First-principles data

Formula	Symmetry	Case	Method	Substitution energy [eV]
Sb4Te3	R-3m	S-for-Te substitution (S_Te) (3-fold site), 1 of 12 replaced	HSE06	0.08